First-principles data

formula & symmetry & functional & bulk modulus [GPa] \\
\hline
Mg2Co3In & Cmmm & GGA-PBEsol & 118 \\
CrAu3 & Pm-3m, no. 221 & GGA-PBEsol & 157 \\
MgYIr2Ga2 & P-3m1, no. 164 & MACE-MPA-0 (machine-learned potential) & 96 \\
SnB2ZrS3O3 & P1, no. 1 & HSE & 39 \\